{"formula": "tetragonal SrTiO3", "sg": "I4/mcm", "case": "Co on Ti's site, charge 0, spin 1/2, about C1 symmetry, nucleus: Ti with 6 O at 1.89 to 2.04 Å, 3.89 Å from the atom with the most spin", "xc": "DD-PBE0 on HSE06 geometries", "remark": "not checked against measurements; some of the distortion may be the host's own", "nuclear quadrupole coupling constant CQ of ⁴⁷Ti [MHz]": 6.36}
{"formula": "rutile TiO2", "sg": "P42/mnm, no. 136", "case": "pair made of F replacing O and F replacing O (F_O–F_O), charge 0, spin 1, about C2 symmetry, nucleus: Ti with 6 O at 2.00 to 2.03 Å, with the most spin, mean of 2 alike", "xc": "r²SCAN on HSE06 geometries", "remark": "not checked against measurements", "nuclear quadrupole coupling constant CQ of ⁴⁷Ti [MHz]": 18.1}